First-principles data

Q: What does r²SCAN+rVV10 give for MgTa6Se3 [I4/mmm]?
A: The crystal density is 11.58 g/cm^3, the energy above the lowest-energy combination of other phases is 124 meV per atom, the cohesive energy is 6.50 eV per atom and the electronic density of states at the Fermi level N(EF) is 0.56 per eV per atom.

Task: estimate the HSE06 hybrid DFT result for HoCuZn2O4 [P-3m1, no. 164] (remark: 4f levels left out).
Answer: calculated bandgap energy 2.89 eV

Q: What does HSE06 hybrid DFT give for SrTa2O6 [R32]?
A: The net magnetic moment μ is 0.00 Bohr magnetons per atom.

Q: What does r2SCAN meta-GGA give for KLa2AlSe5 [I4/mcm, no. 140]?
A: The net magnetic moment μ is 0.00 Bohr magnetons per atom.